Computed values

trigonal MgCdZn8Se10 in P3m1 was studied in PBEsol, where its effective mass of electrons equals 0.10 m0.

Within PBE, orthorhombic HgSnSeTe in Ima2 is found to have a unit cell dimension a of 7.238 Å, a b of 7.666 Å, a c-axis length of 8.580 Å, a density of 7.337 g/cm³, an average distance from each atom to its closest neighbor of 2.864 Å and a shortest bond length from Se to its first coordination sphere of 2.735 Å.

Within r2SCAN, trigonal BTaC2 in P3m1 (on the lattice of BVC2) is found to have an average distance from each atom to its closest neighbor of 1.779 Å and an average distance from the Ta site to its 4 nearest neighbors of 1.990 Å.

Within PBEsol, a free-standing 2D crystal of BiGe2SbS5 (remark: doubtful) is found to have an electron affinity (EA) of 5.00 eV.

Within r2SCAN, hexagonal Re2Si in P63/mmc (on the lattice of Fe2Si) is found to have a D(E) averaged from about 0.2 eV below to about 0.2 eV above EF of 0.799 states/eV per atom.

HgSnN2 in P-6m2 was studied in PBE+D3(BJ), where its average vF equals 3.251 10⁵ m/s.

Within PBEsol, rock-salt hafnium carbide in Fm-3m (-1% uniaxial strain along [001]) (remark: without LO-TO splitting) is found to have an ω_max(Γ) of 488 cm-1.

orthorhombic Cu3PAs in Pmm2 was studied in PET-MAD-S 1.6 (machine-learned potential), where its Voigt–Reuss–Hill shear modulus equals 27.72 GPa and its Young's modulus E in the Hill approximation equals 75.98 GPa.